{"formula": "pyrite-type MgTe2(210) slab", "sg": "Pa-3", "xc": "r²SCAN", "surface energy [J/m²]": 0.40}
{"formula": "hexagonal close-packed Zn(11-20) slab", "xc": "r2SCAN+rVV10", "surface energy [J/m²]": 1.23, "experimental value": "Zn (P63/mmc): mean surface energy = 0.83 J/m² (at melting point)"}
{"formula": "tetragonal Zr3Y2Si4(201) slab", "sg": "P41212", "xc": "r2SCAN+rVV10", "surface energy [J/m²]": 1.99}
{"formula": "orthorhombic SnMg5Y6(132) slab", "sg": "Cmmm", "xc": "r²SCAN", "surface energy [J/m²]": 1.04}